Within HSE06 hybrid DFT, the manganese–tin complex (MnGa–SnGa) in GaN (charge +1, spin 2, about C1 symmetry, nucleus: Ga with 4 N at 1.94 to 1.95 Å, 3.11 Å from the atom with the most spin) (remark: the isotropic part lacks core polarization) is found to have a principal ⁶⁹Ga hyperfine value (smallest in size) of 12.9 MHz, a principal ⁶⁹Ga hyperfine value (middle in size) of 13.9 MHz and a principal ⁶⁹Ga hyperfine value (largest in size) of 16.3 MHz.